DFT results

With HSE06 on r2SCAN+rVV10 geometries, we obtain for a free-standing HfO₂ slab (parent phase: tetragonal P42/nmc, orientation: (110), cation layers: 8) (indexed on a 3.6 × 3.6 × 5.2 Å cell, bare) (remark: this method missed its lab check; it may have no barrier to the lower form; only metastable; the k-mesh can miss a band edge) a depth of the bulk valence band maximum below the average of the two surface vacuum levels of 8.95 eV.
Calculations on a free-standing (100) film of 6 cation layers cut from polar orthorhombic (Pca21) ZrO2 (polar axis c, with 1 NH3 taken up on each face per 26 Å² cell) with r2SCAN+rVV10 (remark: the same calculation in HSE06 missed its lab check; sensitive to the arrangement of H; the k-mesh can miss a band edge) yield a depth of the bulk valence band maximum below the average of the two surface vacuum levels of 6.69 eV.
With HSE06 on r2SCAN+rVV10 geometries, we obtain for a Pca2_1 Hf₀.₅Zr₀.₅O₂ (001) slab in vacuum (8 cation layers) (polar axis c, Hf and Zr in alternate planes, with 2 H2O taken up on each face and 1 × (H⁺ taken off on the positive face and H⁺ added on the negative face) per 26 Å² cell) (remark: this method missed its lab check; sensitive to the arrangement of H; the k-mesh can miss a band edge) an ionisation potential from the bulk valence band maximum at the positively polarised face of 6.91 eV and a bulk-based ionization potential (IP) of the negative polar face of 6.02 eV.